gaseous TiEt, name: ethyltitanium by ωB97M-V//ωB97X-D3(BJ) → Ti 4s contribution to the orbital from which the electron is removed in vertical ionisation 76 %, Ti 3d contribution to the orbital from which the electron is removed in vertical ionisation 18 %, fraction of the vertically ionized orbital outside the occupied free-atom shells 6 %, r.m.s. radius of the orbital that loses an electron on vertical ionisation 1.9 angstrom
gaseous TiI, name: titanium monoiodide by ωB97M-V//ωB97X-D3(BJ) → Ti 4s contribution to the orbital from which the electron is removed in vertical ionisation 66 %, Ti 3d contribution to the orbital from which the electron is removed in vertical ionisation 29 %, fraction of the vertically ionized orbital outside the occupied free-atom shells 5 %, r.m.s. radius of the orbital that loses an electron on vertical ionisation 1.8 angstrom